{"compound": "4H-SiC", "space_group": "P63mc", "system": "F on C's site next to vanadium (V, which isn't a vacancy) on Si's site, in its lowest form at each charge", "method": "DD-r²SCAN", "remark": "not checked against measurements", "transition level above valence band (0/-1) [eV]": 2.75, "pressure coefficient of the transition level's height above the valence band (0/-1) [meV/GPa]": 4, "pressure coefficient of the transition level's depth below the conduction band (0/-1) [meV/GPa]": -1}
{"compound": "HfZrO4", "space_group": "Pc", "system": "Sc on Hf's site next to Sr on Hf's site, an ordered alloy, in its lowest form at each charge", "method": "DFT-r2SCAN", "remark": "the pair may not be bound; not checked against measurements", "transition level above valence band (-1/-3) [eV]": 0.78, "pressure coefficient of the transition level's height above the valence band (-1/-3) [meV/GPa]": 9, "pressure coefficient of the transition level's depth below the conduction band (-1/-3) [meV/GPa]": 4}
{"compound": "orthorhombic MgZnO2", "space_group": "No. 26", "system": "Si_i, ordered phase of the alloy", "method": "r²SCAN with HSE06 band edges", "remark": "a lower state may be missing; an unsure finite-size correction; the host's gap may be too narrow", "transition level above valence band (+4/+2) [eV]": 2.67, "transition level below conduction band (+4/+2) [eV]": 1.19}
{"compound": "Si on Se's site in free-standing monolayer 1T-ZrSe2", "method": "r²SCAN+rVV10 + spin-orbit coupling", "remark": "one charge is never the lowest in HSE06 (negative U); such values missed their lab check", "transition level above valence band (-1/-2) [eV]": 0.70, "transition level below conduction band (-1/-2) [eV]": -0.01, "transition level relative to the vacuum level (-1/-2) [eV]": -5.14}
{"compound": "free-standing Janus MoSSe ML (2H) containing Ti at one Mo site", "method": "r²SCAN+rVV10 + spin-orbit coupling", "remark": "such values missed their lab check", "transition level above valence band (-1/-2) [eV]": 1.56, "transition level below conduction band (-1/-2) [eV]": 0.04, "transition level relative to the vacuum level (-1/-2) [eV]": -4.25}
{"compound": "ordered inverse spinel zinc orthostannate", "space_group": "No. 91", "system": "Na_Zn, substitutional site 4a, coordination number 6 with O ligands, mean bond length at the site 2.12 Å", "method": "DD-RSH-CAM", "remark": "the host's gap may be too wide; this method missed its lab check", "transition level above valence band (0/-1) [eV]": 1.84, "transition level below conduction band (0/-1) [eV]": 2.93}
{"compound": "Pb2ZrTiO6", "space_group": "R3m", "system": "Mn on Zr's site", "method": "DFT-HSE06", "remark": "less sure for a partly filled d or f shell; a charge may not be stable; the host's gap is unsure; this method missed its lab check", "transition level above valence band (+3/0) [eV]": 0.24, "transition level below conduction band (+3/0) [eV]": 3.68}
{"compound": "Ir_i in a-SiBCN:H (8% H)", "system": "mean over the most stable site of each cell", "method": "HSE06 on r²SCAN geometries", "remark": "not checked against measurements; the glass is a bond-switching model; the guest binds to a flaw of the glass in some cells; an electronic state is unsure; a charge between them is left out, as it didn't stay on the guest", "transition level above valence band (+1/-1) [eV]": 1.54}